Computed values

Formula; Space group; Method; Electronic DOS in a window of about ±0.4 eV centered on the Fermi energy [states/eV per atom]
LaCu2Sb2; Cmme; DFT (PBEsol); 0.310
Y2Si3Ge3; C2/m; HSE06 hybrid DFT; 0.295